compound; symmetry; case; functional; mean in-plane stress, positive in tension [GPa]
Pb3GeO8; P2; -4.5% biaxial strain in the (001) plane; r2SCAN meta-GGA; -12.28
aluminum tetraoxycarbide (Al₄CO₄); Cmc2₁, No. 36; +2% biaxial strain in the (001) plane, other dimensions held; r2SCAN meta-GGA; 6.393